Simulation summary

[optB86b-vdW] Cs₂CdS₂ [Ibam], under biaxial strain of +0.8% in the (010) plane: calculated lowest direct bandgap = 2.211 eV